DFT results

r²SCAN+rVV10 with HSE06 band edges run on Pt3Sn(111)/SiO2(110) (rutile type) stack finished: electron barrier = 4.20 eV
r²SCAN+rVV10 with HSE06 band edges run on ZrSSe/PtSeS vdW heterojunction (remark: this method failed a lab check: barrier for holes) finished: hole barrier from the lower sheet into the upper = -0.388 eV
r²SCAN+rVV10 run on ScNi2(100)/monoclinic ZrO2(11-1) stack (remark: this method failed a lab check: work of separation) finished: work of separation = 1.78 J/m²
r²SCAN+rVV10 run on Y(0001) on HfC(110) (rock salt structure) finished: spacing = 2.02 Å
r²SCAN+rVV10 run on monolayer WSi2N4 in contact with TaN(110) (remark: the sheet didn't stay whole) finished: unrelaxed work of separation = 1.427 J/m², spacing = 2.507 Å, work function of the contact = 4.211 eV, change of vacuum level on adding the sheet = -0.778 eV
r²SCAN with hybrid band edges run on amorphous Zr0.9Ti0.1O2 on 4H-SiC (remark: a learned potential made the glass) finished: hole barrier = 2.034 eV
r²SCAN with HSE06 band edges run on interface between Pd3Ni and amorphous ZrO2 (remark: a learned potential made the glass; doubtful) finished: hole barrier = 3.066 eV
r²SCAN+rVV10 run on monolayer WSSe (Se side down) on PdTe2 finished: unrelaxed work of separation = 0.284 J/m², spacing = 3.544 Å, work function of the contact = 4.798 eV, change of vacuum level on adding the sheet = 0.578 eV
r²SCAN+rVV10 run on Fm-3m PbSe(100) on Pnma PbBr2(100) finished: work of separation = 0.35 J/m², shortest distance across = 2.80 Å, interface dipole = -0.97 eV
r2SCAN meta-GGA run on Sr in Ag finished: slope of the stacking-fault energy = -1.800 mJ/m² per at.%, stacking-fault energy of the pure metal = 18.212 mJ/m², volume added per dissolved atom = 18.177 Å³
r2SCAN meta-GGA run on Hf5Si3/Si(111) contact finished: interface energy = 1.06 J/m²
r²SCAN+rVV10 with HSE06 band edges run on BaZrO3(100)/InPS4(100) heterostructure finished: valence offset (film less substrate) = 2.02 eV, conduction offset (film less substrate) = 3.23 eV
r2SCAN meta-GGA run on amorphous SiO2/largely crystalline HfO2 with a mixed oxide layer of 50% P and 50% Y (remark: a learned potential made the glass) finished: threshold shift = -0.352 V, added thickness = 3.236 Å, energy per cation from its crystalline oxide = -0.652 eV
r²SCAN+rVV10 with HSE06 band edges run on CdZnTe2(001) [zincblende (100)]/Li2Se(110) heterostructure finished: valence offset (film less substrate) = 1.38 eV, conduction offset (film less substrate) = -0.76 eV
r²SCAN+rVV10 run on Cr(110)/rhenium trioxide-structured ReO3(110) stack finished: spacing = 0.91 Å
r²SCAN+rVV10 run on hexagonal BN(0001)/RuAl(111) stack (remark: this method missed its lab check) finished: static permittivity of the film along the normal = 3.24